Calculated properties

clean Cu2O(111), surface Cu atom (bonded to O, and to O of the adsorbate; 0.6 Å below the adsorbate-free surface's top heavy atom) beside intact adsorbed acetylacetone (enol), coverage 0.81 × 10¹⁴ cm⁻² by r²SCAN ΔSCF on r²SCAN+rVV10 geometries (remark: its lab check passed, but had no case like this; another termination may be more stable; the surface is metastable, as it has a lower form; includes a rearrangement of the slab; less sure for a transition metal in a compound) → ΔEB(Cu 2p3/2) relative to the substrate line 0.28 eV, Cu 2p3/2 core-level shift excluding final-state screening, relative to the same line of the substrate -0.02 eV, screening component of the substrate-referenced copper 2p3/2 binding-energy shift 0.30 eV